Calculations on a surface Co atom (bonded to 9 Co, and to 2 C of the adsorbate; 0.1 Å above the adsorbate-free surface's top heavy atom) beside intact adsorbed aniline on clean Co(0001) surface (1.19 nm⁻² coverage) with r2SCAN on r2SCAN+rVV10 geometries yield a net Bader charge of the cobalt atom in the ground state of 0.11 e, a Bader charge of Co with the core hole (hole charge included) of 0.00 e, a local spin moment m$_{s}$(Co) in the ground state of 1.66 Bohr magnetons and a local spin moment of Co in the presence of the core hole of 0.37 Bohr magnetons.